* Ba$_4$Nb$_2$WO$_{12}$ [R$\bar{3}$m]: DD-RSH-CAM with spin-orbit coupling calculated energy gap 5.0 eV